Calculated properties

rhombohedral Cu3 Sc1 Se3 (R-3), -1.5% biaxial strain in the (0001) plane
functional: PBEsol
remark: doubtful
effective mass of electrons: 0.26 m0

monoclinic Au1 In4 (C2/m), +1% biaxial strain in the (100) plane
functional: MS2
N(E) within ~0.2 eV of E_F: 0.395 states/eV per atom

Sc2GaN3 (P-3m1)
functional: PBE
cell volume per atom: 11 Å3/atom

CsCa2Nb3O10 (P4/mmm)
functional: MACE-MPA-0 (machine-learned potential)
remark: without LO-TO splitting
highest Γ-point phonon frequency: 879 cm⁻¹

rhombohedral Al1 In3 P4 (R3m), -1% biaxial strain in the (0001) plane
functional: PBEsol
lattice parameter along the a axis: 4.043 Å
unit-cell parameter c: 40.28 Å
crystal density: 4.328 g/cc
⟨d_NN⟩: 2.462 Å
shortest P nearest-neighbour distance: 2.357 Å
distance from phosphorus to the furthest atom in its first coordination sphere: 2.553 Å

tetragonal Cr1 N2 Nb1 (P4/mmm), +3% uniaxial strain along [100]
functional: LDA
N(E) within ~0.2 eV of E_F: 0.477 states/eV per atom
average band velocity magnitude at E_F: 5.664 10⁵ m/s
spin polarisation in the vicinity of the Fermi level: 3.27 %
maximum local spin moment: 2.030 μB

SiIrGe (P63/mmc)
functional: PBEsol
N(E) within ~0.2 eV of E_F: 0.756 states/eV per atom

trigonal N3 Nb1 Ti1 Zr1 (P3m1)
functional: PBEsol
heat of formation: -1.7 eV/atom

monoclinic Al3 In1 S6 (Cm)
functional: PBEsol
theoretical VBM–CBM gap: 1.4 eV

γ''-NbNi3
functional: PBEsol
heat of formation: -0.3 eV/atom
lab value: NbNi3 (δ): formation enthalpy -130 kJ/mol, or -0.33 eV/atom

trigonal Al1 In1 Sb2 (P3m1), -0.5% biaxial strain in the (0001) plane
functional: PBEsol
total energy per atom referenced to zero strain: 0.515 meV per atom
mean in-plane stress σ_∥ (positive = tensile): -0.529 GPa

In3Ga2P2As3 (R3m), +0.5% biaxial strain in the (0001) plane
functional: SevenNet-0 (machine-learned potential)
total energy per atom referenced to zero strain: 0.384 meV per atom
mean in-plane stress σ_∥ (positive = tensile): 0.472 GPa